First-principles data

* zinc-blende InAs in F-43m, Si on In's site, charge +1: GGA-PBEsol (remark: the host's gap nearly or wholly closes in this functional) on-site IFC of Si (isotropic) 10.1 eV/Å²
* GaAs, silicon-on-arsenic substitution (Si(As)), charge state -1: GGA-PBEsol on-site IFC of Si (isotropic) 12.3 eV/Å²